reaction CFBr<sub>2</sub>(g) + e⁻ → CFBr⁺(g) + Br(g) + 2e⁻
functional: r2SCAN-D4//ωB97X-D3(BJ)
remark: not checked against measurements
thermodynamic threshold (T = 0 K): 11.78 eV

gas-phase dissociative ionization e⁻ + ZrCp(OH)3 → Zr(OH)3⁺ + Cp + 2 e⁻
functional: PBE0-D3(BJ)//ωB97X-D3(BJ)
remark: not checked against measurements
thermodynamic threshold (T = 0 K): 10.19 eV

electron-induced dipolar dissociation of gaseous AsCl<sub>2</sub>(SH) into AsCl<sub>2</sub>⁺ and SH⁻
functional: PBE0-D3(BJ)//ωB97X-D3(BJ)
remark: not checked against measurements
thermodynamic threshold (T = 0 K): 8.97 eV

gas-phase DEA reaction CHF<sub>2</sub> + e⁻ → CHF + F⁻
functional: B2GP-PLYP-D3(BJ)//ωB97X-D3(BJ)
remark: not checked against measurements
thermodynamic threshold (T = 0 K): 1.55 eV

gas-phase dissociative electron attachment e⁻ + SiMe3(dmae) → SiMe2(dmae) + CH3⁻, dmae: 2-dimethylaminoethoxo
functional: PBE0-D3(BJ)//ωB97X-D3(BJ)
remark: not checked against measurements
thermodynamic threshold (T = 0 K): 3.84 eV

gas-phase DEA reaction C<sub>2</sub>H<sub>5</sub>Cl + e⁻ → CH<sub>3</sub>CHCl + H⁻, parent molecule: chloroethane
functional: CCSD(T)//ωB97X-D3(BJ)
remark: not checked against measurements
thermodynamic threshold (T = 0 K): 3.40 eV

the gas-phase dissociative ionization e⁻ + BBr → B + Br⁺ + 2 e⁻
functional: ωB97M-V//ωB97X-D3(BJ)
remark: not checked against measurements
thermodynamic threshold (T = 0 K): 16.08 eV

the gas-phase ion-pair formation e⁻ + BCl2(OPh) → BCl2⁺ + OPh⁻ + e⁻
functional: B2GP-PLYP-D3(BJ)//ωB97X-D3(BJ)
remark: not checked against measurements
thermodynamic threshold (T = 0 K): 9.99 eV

reaction ZrClI(g) + e⁻ → ZrI⁺(g) + Cl(g) + 2e⁻
functional: B2GP-PLYP-D3(BJ)//ωB97X-D3(BJ)
remark: not checked against measurements
thermodynamic threshold (T = 0 K): 11.73 eV

the gas-phase dissociative electron attachment e⁻ + GaH2(NH2) → GaH2⁻ + NH2
functional: CCSD(T)//ωB97X-D3(BJ)
remark: not checked against measurements
thermodynamic threshold (T = 0 K): 2.85 eV

the gas-phase dissociative ionization e⁻ + S(OH)(OiPr) → S(OH)⁺ + OiPr + 2 e⁻
functional: B2GP-PLYP-D3(BJ)//ωB97X-D3(BJ)
remark: not checked against measurements
thermodynamic threshold (T = 0 K): 12.12 eV

gas-phase dissociative ionization e⁻ + InCl2(OtBu) → InCl(OtBu)⁺ + Cl + 2 e⁻
functional: PBE0-D3(BJ)//ωB97X-D3(BJ)
remark: not checked against measurements
thermodynamic threshold (T = 0 K): 11.04 eV

the gas-phase dissociative electron attachment e⁻ + MoSF3 → MoF3 + S⁻
functional: CCSD(T)//ωB97X-D3(BJ)
remark: not checked against measurements; some of this molecule's thresholds have a large triples correction
thermodynamic threshold (T = 0 K): 1.84 eV

gas-phase DEA reaction FeF<sub>2</sub>(CO)<sub>4</sub> + e⁻ → FeF(CO)<sub>4</sub>⁻ + F
functional: B2GP-PLYP-D3(BJ)//ωB97X-D3(BJ)
remark: not checked against measurements; the double hybrid and the other functionals disagree; a ground state's spin is unsure
thermodynamic threshold (T = 0 K): -1.06 eV

the gas-phase dissociative electron attachment e⁻ + P(OH)2 → P(OH)⁻ + OH
functional: CCSD(T)//ωB97X-D3(BJ)
remark: not checked against measurements
thermodynamic threshold (T = 0 K): 3.45 eV

gas-phase dissociative ionization e⁻ + NEt2 → CH3CH2NCH2 + CH3⁺ + 2 e⁻, parent molecule: diethylaminyl radical
functional: PBE0-D3(BJ)//ωB97X-D3(BJ)
remark: not checked against measurements
thermodynamic threshold (T = 0 K): 11.17 eV

the gas-phase dissociative ionization e⁻ + AlHFCl → AlHCl⁺ + F + 2 e⁻
functional: PBE0-D3(BJ)//ωB97X-D3(BJ)
remark: not checked against measurements
thermodynamic threshold (T = 0 K): 13.99 eV

gas-phase dissociative ionization e⁻ + Htriaz → CH3CHNNNHCH(CH3)2 + CH3⁺ + 2 e⁻, parent molecule: 1,3-diisopropyltriazene
functional: r2SCAN-D4//ωB97X-D3(BJ)
thermodynamic threshold (T = 0 K): 12.74 eV

the gas-phase ion-pair formation e⁻ + InF3(NHMe2) → InF2(NHMe2)⁺ + F⁻ + e⁻
functional: r2SCAN-D4//ωB97X-D3(BJ)
remark: not checked against measurements
thermodynamic threshold (T = 0 K): 8.77 eV

gas-phase dissociative ionization e⁻ + MoCl(PMe3)2 → Mo(PMe3)2⁺ + Cl + 2 e⁻
functional: ωB97M-V//ωB97X-D3(BJ)
remark: not checked against measurements
thermodynamic threshold (T = 0 K): 8.92 eV

reaction CdI<sub>2</sub>(g) + e⁻ → CdI⁺(g) + I(g) + 2e⁻
functional: ωB97M-V//ωB97X-D3(BJ)
remark: not checked against measurements
thermodynamic threshold (T = 0 K): 10.91 eV

gas-phase dissociative electron attachment e⁻ + Zr(SiMe3)Cl3 → Zr(SiMe3)Cl2 + Cl⁻
functional: B2GP-PLYP-D3(BJ)//ωB97X-D3(BJ)
remark: not checked against measurements
thermodynamic threshold (T = 0 K): 1.83 eV

gas-phase dissociative electron attachment e⁻ + In(O)Me → InO + CH3⁻
functional: PBE0-D3(BJ)//ωB97X-D3(BJ)
remark: not checked against measurements
thermodynamic threshold (T = 0 K): 2.21 eV

gas-phase ion-pair formation e⁻ + Si(allyl)F3 → SiF3⁻ + allyl⁺ + e⁻
functional: PBE0-D3(BJ)//ωB97X-D3(BJ)
remark: not checked against measurements
thermodynamic threshold (T = 0 K): 9.32 eV

process SiCl<sub>2</sub>Br<sub>2</sub>(g) + e⁻ → SiCl<sub>2</sub>Br(g) + Br⁺(g) + 2e⁻
functional: r2SCAN-D4//ωB97X-D3(BJ)
remark: not checked against measurements
thermodynamic threshold (T = 0 K): 15.57 eV

electron-induced dipolar dissociation of gaseous Y(NH<sub>2</sub>)<sub>3</sub> into Y(NH<sub>2</sub>)<sub>2</sub>⁺ and NH<sub>2</sub>⁻
functional: ωB97M-V//ωB97X-D3(BJ)
remark: not checked against measurements
thermodynamic threshold (T = 0 K): 8.99 eV

neutral loss of NH<sub>2</sub> on electron ionization of gaseous InH<sub>2</sub>(NH<sub>2</sub>) (products: InH<sub>2</sub>⁺ + NH<sub>2</sub> + 2 e⁻)
functional: ωB97M-V//ωB97X-D3(BJ)
remark: not checked against measurements
thermodynamic threshold (T = 0 K): 9.96 eV

gas-phase dissociative ionization e⁻ + SiH3(NsBu2) → SiH2(NsBu2) + H⁺ + 2 e⁻
functional: PBE0-D3(BJ)//ωB97X-D3(BJ)
remark: not checked against measurements
thermodynamic threshold (T = 0 K): 17.19 eV

reaction SiF(OSiH<sub>3</sub>)(g) + e⁻ → SiF(g) + SiH<sub>3</sub>O⁻(g)
functional: CCSD(T)//ωB97X-D3(BJ)
remark: not checked against measurements
thermodynamic threshold (T = 0 K): 2.48 eV

gas-phase DEA reaction SnCl(NH<sub>2</sub>)<sub>3</sub> + e⁻ → Sn(NH<sub>2</sub>)<sub>3</sub>⁻ + Cl
functional: r2SCAN-D4//ωB97X-D3(BJ)
remark: not checked against measurements
thermodynamic threshold (T = 0 K): 1.94 eV

the gas-phase ion-pair formation e⁻ + PH2Me → PHMe⁺ + H⁻ + e⁻
functional: r2SCAN-D4//ωB97X-D3(BJ)
remark: not checked against measurements
thermodynamic threshold (T = 0 K): 11.49 eV

the gas-phase dissociative ionization e⁻ + EtCpH → C5H5 (SMILES [C]1=CC=CC1) + C2H5⁺ + 2 e⁻, parent molecule: 1-ethylcyclopentadiene
functional: ωB97M-V//ωB97X-D3(BJ)
thermodynamic threshold (T = 0 K): 12.55 eV